{"compound": "MgAu2O4", "space_group": "#15", "system": "temperature: 300", "method": "r²SCAN", "highest principal lattice thermal conductivity (LTC) at 300 K from an r2SCAN phonon BTE calculation [W m⁻¹ K⁻¹]": 7.89, "lowest directional κL at 300 K (r2SCAN, phonon BTE) [W m⁻¹ K⁻¹]": 5.23, "κph anisotropy ratio (max/min, 300 K, r2SCAN-BTE)": 1.51, "lattice contribution to the thermal conductivity at 300 K (directional average, single isotope per element, r2SCAN + BTE) [W m⁻¹ K⁻¹]": 6.16, "r2SCAN average phonon linewidth-to-frequency ratio at 300 K [%]": 2.2, "wave-like tunneling fraction of the lattice thermal conductivity at 300 K from the Boltzmann transport equation with r2SCAN [%]": 5}
{"compound": "zincblende MgS", "system": "temperature: 300", "method": "r2SCAN+rVV10", "highest principal lattice thermal conductivity (LTC) at 300 K from an r2SCAN phonon BTE calculation [W m⁻¹ K⁻¹]": 42.04, "lattice contribution to the thermal conductivity at 300 K (directional average, single isotope per element, r2SCAN + BTE) [W m⁻¹ K⁻¹]": 44.42, "fractional four-phonon contribution to the inverse lifetime of heat-carrying phonons at 300 K from Boltzmann transport theory at the r2SCAN level [%]": 12, "Λ50 at 300 K (phonon BTE, r2SCAN) [nm]": 62.0}
{"compound": "cobaltite (CoAsS)", "system": "temperature: 300", "method": "r²SCAN", "highest principal lattice thermal conductivity (LTC) at 300 K from an r2SCAN phonon BTE calculation [W m⁻¹ K⁻¹]": 32.23, "lowest directional κL at 300 K (r2SCAN, phonon BTE) [W m⁻¹ K⁻¹]": 26.96, "κph anisotropy ratio (max/min, 300 K, r2SCAN-BTE)": 1.20, "lattice contribution to the thermal conductivity at 300 K (directional average, single isotope per element, r2SCAN + BTE) [W m⁻¹ K⁻¹]": 29.65, "mean relative phonon linewidth at 300 K (BTE, r2SCAN) [%]": 0.2, "wave-like tunneling fraction of the lattice thermal conductivity at 300 K from the Boltzmann transport equation with r2SCAN [%]": 0.0}
{"compound": "LaHoO2Te", "space_group": "#129", "system": "temperature: 300", "method": "r²SCAN", "highest principal lattice thermal conductivity (LTC) at 300 K from an r2SCAN phonon BTE calculation [W m⁻¹ K⁻¹]": 6.68, "lattice contribution to the thermal conductivity at 300 K (directional average, single isotope per element, r2SCAN + BTE) [W m⁻¹ K⁻¹]": 5.08, "fractional four-phonon contribution to the inverse lifetime of heat-carrying phonons at 300 K from Boltzmann transport theory at the r2SCAN level [%]": 12, "Λ50 at 300 K (phonon BTE, r2SCAN) [nm]": 8.7}
{"compound": "Au3NbTe4", "space_group": "#215", "system": "temperature: 300", "method": "r²SCAN", "highest principal lattice thermal conductivity (LTC) at 300 K from an r2SCAN phonon BTE calculation [W m⁻¹ K⁻¹]": 2.54, "lattice contribution to the thermal conductivity at 300 K (directional average, single isotope per element, r2SCAN + BTE) [W m⁻¹ K⁻¹]": 2.54, "fractional four-phonon contribution to the inverse lifetime of heat-carrying phonons at 300 K from Boltzmann transport theory at the r2SCAN level [%]": 17, "Λ50 at 300 K (phonon BTE, r2SCAN) [nm]": 152.5, "a-axis lattice thermal conductivity at 300 K (r2SCAN, phonon BTE) [W m⁻¹ K⁻¹]": 2.54, "component of the lattice thermal conductivity tensor along b at 300 K (DFT-r2SCAN, BTE) [W m⁻¹ K⁻¹]": 2.54}
{"compound": "Cd4Al6O12Se", "space_group": "#217", "system": "temperature: 300", "method": "r²SCAN", "highest principal lattice thermal conductivity (LTC) at 300 K from an r2SCAN phonon BTE calculation [W m⁻¹ K⁻¹]": 7.79, "lattice contribution to the thermal conductivity at 300 K (directional average, single isotope per element, r2SCAN + BTE) [W m⁻¹ K⁻¹]": 7.89, "fractional four-phonon contribution to the inverse lifetime of heat-carrying phonons at 300 K from Boltzmann transport theory at the r2SCAN level [%]": 8, "Λ50 at 300 K (phonon BTE, r2SCAN) [nm]": 168.2}
{"compound": "Rb2Li2HfSe4", "space_group": "#21", "system": "temperature: 300", "method": "r²SCAN", "highest principal lattice thermal conductivity (LTC) at 300 K from an r2SCAN phonon BTE calculation [W m⁻¹ K⁻¹]": 0.52, "lowest directional κL at 300 K (r2SCAN, phonon BTE) [W m⁻¹ K⁻¹]": 0.35, "κph anisotropy ratio (max/min, 300 K, r2SCAN-BTE)": 1.48, "lattice contribution to the thermal conductivity at 300 K (directional average, single isotope per element, r2SCAN + BTE) [W m⁻¹ K⁻¹]": 0.47, "mean relative phonon linewidth at 300 K (BTE, r2SCAN) [%]": 4.9, "wave-like tunneling fraction of the lattice thermal conductivity at 300 K from the Boltzmann transport equation with r2SCAN [%]": 21}
{"compound": "Tl2Cu2HfS4", "space_group": "#12", "system": "temperature: 300", "method": "r²SCAN", "highest principal lattice thermal conductivity (LTC) at 300 K from an r2SCAN phonon BTE calculation [W m⁻¹ K⁻¹]": 1.33, "lowest directional κL at 300 K (r2SCAN, phonon BTE) [W m⁻¹ K⁻¹]": 0.44, "κph anisotropy ratio (max/min, 300 K, r2SCAN-BTE)": 3.03, "lattice contribution to the thermal conductivity at 300 K (directional average, single isotope per element, r2SCAN + BTE) [W m⁻¹ K⁻¹]": 0.87, "r2SCAN average phonon linewidth-to-frequency ratio at 300 K [%]": 5.7, "wave-like tunneling fraction of the lattice thermal conductivity at 300 K calculated with r2SCAN [%]": 20}